Calculated properties

Sc2SeTe2, 2D sheet | DFT (PBE) | calculated energy gap: 0.62 eV